DFT results

crystal & space group & system & theory & result \\
\hline
2H-YCuO2 & P63/mmc & - & r2SCAN & density-of-states mass of the electrons 2.01 mₑ; density-of-states mass of the holes 13.26 mₑ; mean hole mass in r2SCAN 3.54 mₑ; electrons' least distance to the next band, among the states near their edge 0.47 eV; electron mass in the lightest direction 0.83 mₑ; electron mass in the heaviest direction 0.87 mₑ \\
Mg2TeS & I-42d & (101) surface & r2SCAN & surface energy 0.61 J/m2 \\